Computed values

formula, case, theory, remark, difference between the polarities in the two interfaces' mean electron barrier (polarized up minus down) [eV], energy difference between the polarities (polarized up minus down) [J/m²]
a shorted capacitor of polar (Pca21) Hf0.5Zr0.5O2 (001) between W(110) electrodes, "8 cation planes thick, ordered alloy, bcc W strained to fit the film, abrupt single-domain model, polarization counted from cubic fluorite, with Ru in place of the metal of the electrode's first plane at its top interface", PBEsol on r2SCAN+rVV10 geometries, not checked against measurements; an electrode reconstructed, 0.05, -0.58
short-circuited Rh(111)/Hf0.5Zr0.5O2(111)/Rh(111) capacitor with the film in the ferroelectric Pca2_1 phase, "6 cation planes thick, ordered alloy, fcc Rh strained to fit the film, abrupt single-domain model, polarization counted from cubic fluorite, with 1/2 O added for each outermost cation at its top interface", PBEsol on r2SCAN+rVV10 geometries, not checked against measurements, 0.07, -0.45
a shorted capacitor of polar (Pca21) Hf0.5Zr0.5O2 (111) between Ir(111) electrodes, "6 cation planes thick, ordered alloy, fcc Ir strained to fit the film, abrupt single-domain model, polarization counted from cubic fluorite, with 1/2 F added for each outermost cation at its top interface", PBEsol on r2SCAN+rVV10 geometries, not checked against measurements, -0.01, -0.43
short-circuited Ru(0001)/Hf0.5Zr0.5O2(111)/Ru(0001) capacitor with a polar Pca2_1 film, "6 cation planes thick, ordered alloy, hcp Ru strained to fit the film, abrupt single-domain model, polarization counted from cubic fluorite, with Al in place of the metal of the electrode's first plane at its top interface", LDA on r2SCAN+rVV10 geometries, not checked against measurements, -0.04, 0.27